Calculated properties

r2SCAN run on In2AlGaO6 in R3, rhombohedral finished: cell volume per atom = 10.9 Å3/atom
rev-vdW-DF2 run on GeIn2Te4 in R3m, rhombohedral finished: cell volume per atom = 30.0 Å3/atom
PET-MAD-S 1.6 (machine-learned potential) run on SiGe7 in P-43m finished: cell volume per atom = 22.5 Å3/atom
PBE run on GeSiO4 in Cmmm, orthorhombic finished: cell volume per atom = 8.9 Å3/atom